Calculated properties

crystal; space group; case; experiment; method; remark; bulk modulus K [GPa]
Ga₄Ru₃Mn; P4/mmm; in the MnFe₃Ga₄ lattice; -; PET-OMat-S (machine-learned potential); -; 277
InFeLa₃; Pm3̄m; -; -; r2SCAN meta-GGA; -; 50
AlGaMgSe₃Te; P1; -; -; PET-MAD-S 1.6 (machine-learned potential); -; 35
PbNb₃C; Cmcm; -; -; PET-OMat-S (machine-learned potential); -; 141
ordered Mg₀.₅Hg₀.₅S; P3m1; -; -; PET-MAD-S 1.6 (machine-learned potential); -; 56
HfPd₆Ge₄; P6̄m2; -; -; r2SCAN meta-GGA; -; 161
AlAs; Pa3̄; in the GaAs lattice; unstrained AlAs (zincblende, F-43m): bulk modulus = 77 GPa; GGA-PBEsol; -; 74
Al₅InP₂As₄; Cm; -; -; PET-MAD-S 1.6 (machine-learned potential); -; 69
Co₂Rh; Fd3̄m; -; -; BEEF-vdW; -; 201
SnMoTi₂; P4₂/mmc; -; -; PET-OMat-S (machine-learned potential); doubtful: the cell is unstable against strain in DFT; 144
CsKLiSb; P21/m; -; -; PET-MAD-S 1.6+D3(BJ) (machine-learned potential); -; 14
Al₂Rh₂Si; P3̄m1; -; -; MACE-MPA-0 (machine-learned potential); -; 176